Calculated properties

crystal  space group  functional  result
MnAu6Zn2  #15  DFT (r2SCAN)  absolute local spin moment on Mn including SOC 4.25 μB
PbScPuO6  #163  DFT (r2SCAN)  absolute local spin moment on Pu including SOC 1.07 μB
CrPt2Au  #123  DFT (r2SCAN)  absolute local spin moment on Cr including SOC 3.36 μB; total spin mag. moment incl. SO coupling 3.39 μB per formula unit
Tl2PdF4  I4/mmm  DFT (r2SCAN)  absolute local spin moment on Pd including SOC 1.25 μB
HfVI6  #162  r²SCAN+U+rVV10  absolute local spin moment on V including SOC 2.60 μB
Ti5TaCo6  Cmmm  DFT (r2SCAN)  absolute local spin moment on Ti including SOC 0.19 μB; absolute local spin moment on Co including SOC 1.43 μB; total spin mag. moment incl. SO coupling 6.40 μB per formula unit
TlPuGeS3  #11  r²SCAN+rVV10  absolute local spin moment on Pu including SOC 4.49 μB
La5Ta2O12  #12  DFT (r2SCAN)  absolute local spin moment on Ta including SOC 0.16 μB
CrAu3  #194  DFT (r2SCAN)  absolute local spin moment on Cr including SOC 3.84 μB
BiCrS2  #166  DFT (r2SCAN)  absolute local spin moment on Cr including SOC 2.74 μB
Li4PbRhO6  #5  DFT (r2SCAN)  absolute local spin moment on Rh including SOC 0.53 μB; total spin mag. moment incl. SO coupling 0.98 μB per formula unit
Ni2PtAl  #123  DFT (r2SCAN)  absolute local spin moment on Ni including SOC 0.48 μB; total spin mag. moment incl. SO coupling 0.90 μB per formula unit